Within DFT (r2SCAN), Al<sub>3</sub>Ga<sub>4</sub>AgSr<sub>2</sub> (space group P-4m2) is found to have a unscreened plasma energy of free electrons of 4.65 eV, a least unscreened plasma energy over polarisations of 3.30 eV, a lowest plasmon of 12.78 eV, a sunlight absorbed by an opaque piece of 40 %, a daylight through a 10 nm film of 19 % and a width of hyperbolic range of 0.00 eV. Within r2SCAN+rVV10, FeBaC (space group P4/nmm) is found to have a unscreened plasma energy of free electrons of 2.12 eV, a least unscreened plasma energy over polarisations of 1.42 eV, a lowest plasmon of 9.79 eV, a sunlight absorbed by an opaque piece of 56 %, a daylight through a 10 nm film of 40 % and a width of hyperbolic range of 0.00 eV.